DFT results

According to r²SCAN+rVV10, Cl1 Cr1 Te1 [P3m1, no. 156] has a shear modulus of 16 GPa and a Young's modulus of 40 GPa.
According to r²SCAN+rVV10, Ge1 Sr2 Zn3 [Fmmm, no. 69] has a shear modulus of 27 GPa and a Young's modulus of 68 GPa.
At the r²SCAN level, Ge1 O5 Tm2 [Pnma, no. 62] shows a shear modulus of 86 GPa and a Young's modulus of 220 GPa.
According to r²SCAN, ErFeIr [Imma] has a shear modulus of 67 GPa and a Young's modulus of 175 GPa.
According to r²SCAN, Co2 Lu2 O7 [Fd-3m, no. 227] has a shear modulus of 100 GPa and a Young's modulus of 260 GPa.
According to r²SCAN, Cs2UO4 [I4/mmm] has a shear modulus of 24 GPa and a Young's modulus of 62 GPa.
At the r²SCAN level, PbSe2 (lead diselenide) [I4/mcm, no. 140] shows a shear modulus of 21 GPa and a Young's modulus of 54 GPa.
At the r²SCAN+rVV10 level, In26 P27 Tl1 [F-43m, no. 216] shows a shear modulus of 34 GPa and a Young's modulus of 87 GPa.
At the r²SCAN+rVV10 level, ordered ScSe0.8S0.2 [R-3m, no. 166] shows a shear modulus of 49 GPa and a Young's modulus of 125 GPa.
At the r²SCAN level, Co2 Fe1 Sc1 [Fm-3m, no. 225] shows a shear modulus of 75 GPa and a Young's modulus of 192 GPa.
According to r²SCAN, Al3 Fe3 Ge2 [P-1, no. 2] has a shear modulus of 69 GPa and a Young's modulus of 171 GPa.
According to r²SCAN+rVV10, Br1 F1 Ge1 [Pnma, no. 62] has a shear modulus of 12 GPa and a Young's modulus of 28 GPa.
According to r²SCAN+D4, N1 O4 Pr1 [Aem2, no. 39] has a shear modulus of 29 GPa and a Young's modulus of 72 GPa.
According to r²SCAN, cubic perovskite strontium chromite [Pm-3m, no. 221] has a shear modulus of 114 GPa and a Young's modulus of 286 GPa.
At the GGA-PBEsol level, Al4 C6 Hf3 [R-3m, no. 166] shows a shear modulus of 142 GPa and a Young's modulus of 345 GPa.
At the r²SCAN+rVV10 level, Ge1 Hg1 Te1 [P3m1, no. 156] shows a shear modulus of 14 GPa and a Young's modulus of 34 GPa.
At the r²SCAN level, diboron trioxide-II shows a shear modulus of 171 GPa and a Young's modulus of 386 GPa. In experiments on B2O3 (amorphous), the Young's modulus is 17 GPa. In experiments on B2O3 (amorphous, glass), the shear modulus is 6.7 GPa (ultrasonic).
According to LDA, C5 Nb2 Ta4 [C2/m, no. 12] has a shear modulus of 190 GPa and a Young's modulus of 467 GPa.
At the r²SCAN level, B1 Fe6 Ga2 [P4/mmm, no. 123] shows a shear modulus of 43 GPa and a Young's modulus of 118 GPa.
According to r²SCAN, VRhAs [Pnma] has a shear modulus of 87 GPa and a Young's modulus of 223 GPa.
At the r²SCAN level, Pd3 Sr2 [P6_3/mmc, no. 194] shows a shear modulus of 18 GPa and a Young's modulus of 50 GPa.
At the r²SCAN level, O1 Zr3 [P6_322, no. 182] shows a shear modulus of 62 GPa and a Young's modulus of 162 GPa.
According to r²SCAN+U, spinel CoFe2O4 [Fd-3m] has a shear modulus of 71 GPa and a Young's modulus of 190 GPa.
According to r²SCAN, La2 Si1 Zn1 [P2_1/m, no. 11] has a shear modulus of 29 GPa and a Young's modulus of 74 GPa.
According to r²SCAN, Hf2 Zn3 [Cmcm, no. 63] has a shear modulus of 76 GPa and a Young's modulus of 189 GPa.
At the r²SCAN level, Ga1 Ge5 Hf1 Mn6 [P-6m2, no. 187] shows a shear modulus of 105 GPa and a Young's modulus of 254 GPa.
According to r²SCAN+D4, Ge2S [Cmcm] has a shear modulus of 26 GPa and a Young's modulus of 62 GPa.
According to r²SCAN, Ga1 Pt2 Si2 [P6_3/mmc, no. 194] has a shear modulus of 52 GPa and a Young's modulus of 141 GPa.
At the r²SCAN level, B2 Ba2 Ca1 O6 [C2/m, no. 12] shows a shear modulus of 38 GPa and a Young's modulus of 99 GPa.
At the r²SCAN level, Ca3 Pd4 Y1 [P4/mmm, no. 123] shows a shear modulus of 28 GPa and a Young's modulus of 74 GPa.
At the r²SCAN+rVV10 level, Ba3 Cl2 Ge1 [Immm, no. 71] shows a shear modulus of 13 GPa and a Young's modulus of 33 GPa.
At the r²SCAN+D4 level, As2 S2 Se1 [R-3m, no. 166] shows a shear modulus of 24 GPa and a Young's modulus of 60 GPa.